Calculated properties

PET-OMat-S+D3(BJ) (machine-learned potential) gives the lead zinc telluride PbZnTe2 (R3m, #160) (+2% (0001) biaxial strain) (remark: without LO-TO splitting) a top zone-centre optical mode of 196 cm^-1.

r2SCAN+SOC predicts that the zirconium telluride Zr2Te (P6_3/mmc, #194) has a cell volume per atom of 25 Å³/atom.

r2SCAN+rVV10 gives calcite-type iron borate (uniaxial strain ε = -2% along [0001]) a maximum local spin moment of 4.105 μ_B. Experimentally, unstrained FeBO3 (R-3c) has an ordered moment of 4.7 μB (for Fe, 77 K).

DFT (PBEsol) predicts that CsWSO6 (P312, #149) has a density of states within about 0.2 eV of the Fermi energy of 0.217 states/eV per atom.

GLLB-SC gives zinc-blende GaN (F-43m) (+0.8% uniaxial strain along [110]) an electron band mass of 0.18 m_e. Experimentally, unstrained GaN (zincblende, F-43m) has an electron mass of 0.15 m_e.

DFT (PBEsol) predicts that Cd3Hg3Se5Te (C2/m, #12) has an E_f of -0.3 eV/atom.

SevenNet-0 (machine-learned potential) gives NiAs-type vanadium monosulfide a highest Γ-point phonon frequency of the simulation cell of 373.1 cm^-1.

r2SCAN-L predicts that dry ice (carbon dioxide) (under 4 GPa) has a calculated electronic band gap of 7.3 eV.